A surface O atom (bonded to 2 Zn, and to Sn of the adsorbate; 0.2 Å above the adsorbate-free surface's top heavy atom) beside the adsorbed product of the step O-Sn(OMe)3* + H2O → O-Sn(OH)(OMe)2* + MeOH (earlier: Sn(OMe)4 monomer binds at O-H and loses OMe as MeOH) on hydroxylated (0001) surface of wurtzite ZnO with 5.6 bridging OH groups per nm² (adsorbate coverage of 0.92 per nm²) was studied in r²SCAN ΔSCF on r²SCAN+rVV10 geometries (remark: its lab check passed, but had no case like this; the slab has an unscreened polarization field; the product may have lower forms), where its final-state term of ΔEB(O 1s) relative to the substrate peak equals 0.09 eV.